DFT results

rhombohedral O₆SrTe₂ (R3) by GGA-PBEsol -> harmonic average of the effective mass of holes over crystal directions 7.515 mₑ
trigonal ordered Mg₀.₅Zn₀.₅Se (P3m1) by HLE17 -> harmonic average of the effective mass of holes over crystal directions 0.510 mₑ
NaIrS2 (P-3m1) by WC -> harmonic average of the effective mass of holes over crystal directions 0.901 mₑ
orthorhombic aluminum niobium oxide (AlNbO₄) (Cmmm) by LDA -> harmonic average of the effective mass of holes over crystal directions 1.573 mₑ
triclinic B₂Ba₂CaO₂Se₄ (P1̄) by HLE16 -> harmonic average of the effective mass of holes over crystal directions 1.781 mₑ
SrSnSeTe (Pmm2) by GGA-PBEsol -> harmonic average of the effective mass of holes over crystal directions 0.106 mₑ, isotropic shear modulus μ (Hill approximation) 17.41 GPa, VRH Young's modulus 44.86 GPa, ν (Hill average) 0.288, isotropic aggregate VP 3.303 km s⁻¹
monoclinic BaCl₃S₃Sr₂Tl₃ (Cm) by SCAN -> harmonic average of the effective mass of holes over crystal directions 0.919 mₑ
Lu5YO9 (P31m) by GGA-PBEsol -> harmonic average of the effective mass of holes over crystal directions 0.863 mₑ, isotropic shear modulus μ (Hill approximation) 48.68 GPa, VRH Young's modulus 132.7 GPa, elastic modulus C11 270.5 GPa, elastic modulus C12 156.8 GPa
cubic ordered Ta₀.₇₅Nb₀.₂₅NiGa (P4̄3m) by GGA-PBEsol (remark: doubtful: the gap is so narrow that the bands may be inverted) -> harmonic average of the effective mass of holes over crystal directions 0.189 mₑ
monoclinic Cd₆S₅Te (Cm) by vdW-DF -> harmonic average of the effective mass of holes over crystal directions 0.298 mₑ
trigonal Al₂CF₂ (P3̄m1) by LDA (remark: doubtful) -> harmonic average of the effective mass of holes over crystal directions 0.569 mₑ
SrAcGaO4 (I4mm) by GGA-PBEsol -> harmonic average of the effective mass of holes over crystal directions 1.872 mₑ, isotropic shear modulus μ (Hill approximation) 67.09 GPa, VRH Young's modulus 174.5 GPa, elastic modulus C11 232.2 GPa, elastic modulus C12 85.61 GPa
PtSnS2Se (C2/m) by r²SCAN+rVV10 -> harmonic average of the effective mass of holes over crystal directions 0.883 mₑ, isotropic shear modulus μ (Hill approximation) 13.87 GPa, VRH Young's modulus 35.98 GPa, ν (Hill average) 0.297
PbB2HfSe6 (R-3) by MS-B86bl (remark: doubtful) -> harmonic average of the effective mass of holes over crystal directions 0.569 mₑ
monoclinic O₄SbSc (P2/c) by LDA (remark: doubtful) -> harmonic average of the effective mass of holes over crystal directions 2.470 mₑ
tetragonal cesium zinc thallium chloride (CsZnTlCl₄) (I4mm) by rMS-RPBEl (remark: doubtful) -> harmonic average of the effective mass of holes over crystal directions 3.074 mₑ